Crystal  Symmetry  System  Functional  Strain energy [meV atom⁻¹]  Uniaxial stress (tension positive) [GPa]
β-trigermanium tetranitride  P6₃/m  +1.5% uniaxial strain along [1-100]  PBEsol  1.765  3.232